DFT results

* iridarsenite (IrAs2) (P21/c), bands: hse06, direction: fastest, kelvin: 300, field: 100, length: 50, height: 0.01: ensemble Monte Carlo (on r2SCAN's valleys corrected by HSE06, with an input set by hand) (remark: with an input chosen by hand) drift velocity of electrons in an electric field of 100 kV/cm 0.28 10⁷ cm/s, average electron energy at 100 kV/cm 0.061 eV, electron v_avg from x = 0 to 50 nm under an applied field of 100 kV/cm 0.28 10⁷ cm/s, Monte Carlo electron mobility along the field 40 cm²/(V s)
* tetragonal As₄BeCdGe₂ (I-4, no. 82): ensemble Monte Carlo (on r2SCAN's valleys corrected by HSE06) drift velocity of electrons in an electric field of 100 kV/cm 0.60 10⁷ cm/s
* orthorhombic CsKSe₃ (Cmc2₁, no. 36): ensemble Monte Carlo (on r2SCAN's valleys corrected by HSE06) drift velocity of electrons in an electric field of 100 kV/cm 0.53 10⁷ cm/s
* orthorhombic AsTeY (Pnma, no. 62): ensemble Monte Carlo (on r2SCAN's valleys corrected by HSE06) drift velocity of electrons in an electric field of 100 kV/cm 0.42 10⁷ cm/s
* cubic ordered Mg₀.₇₅Hg₀.₂₅Te (P-43m, no. 215): ensemble Monte Carlo (on r2SCAN's valleys corrected by HSE06) drift velocity of electrons in an electric field of 100 kV/cm 0.97 10⁷ cm/s
* Cu3TaSe2S2 (Cmm2): ensemble Monte Carlo (on r2SCAN's valleys corrected by HSE06) drift velocity of electrons in an electric field of 100 kV/cm 0.34 10⁷ cm/s
* tetragonal In₂MgTe₄ (I-4, no. 82): ensemble Monte Carlo (on r2SCAN's valleys corrected by HSE06) drift velocity of electrons in an electric field of 100 kV/cm 0.46 10⁷ cm/s
* Mg2Al2Se5 (P-3m1): ensemble Monte Carlo (on r2SCAN's valleys corrected by HSE06) drift velocity of electrons in an electric field of 100 kV/cm 1.34 10⁷ cm/s
* tetragonal ordered Ge₀.₅Si₀.₅S₂ (I-4, no. 82): ensemble Monte Carlo (on r2SCAN's valleys corrected by HSE06) drift velocity of electrons in an electric field of 100 kV/cm 0.52 10⁷ cm/s
* tetragonal Cu₂MgSiTe₄ (I-42m, no. 121): ensemble Monte Carlo (on r2SCAN's valleys corrected by HSE06) drift velocity of electrons in an electric field of 100 kV/cm 0.47 10⁷ cm/s
* LiAlTe2 (I-42d): ensemble Monte Carlo (on r2SCAN's valleys corrected by HSE06) drift velocity of electrons in an electric field of 100 kV/cm 0.63 10⁷ cm/s
* Be2GeSiP4 (I-4): ensemble Monte Carlo (on r2SCAN's valleys corrected by HSE06) drift velocity of electrons in an electric field of 100 kV/cm 1.12 10⁷ cm/s